{"formula": "gaseous InMe2(dmae)⁺", "case": "doublet, cation of: (2-dimethylaminoethoxo)dimethylindium", "xc": "ωB97X-D3(BJ)", "smallest carbon–indium–oxygen angle [degrees]": 99, "largest C–In–O bond angle [degrees]": 101, "angle subtended at In by N and O [degrees]": 74}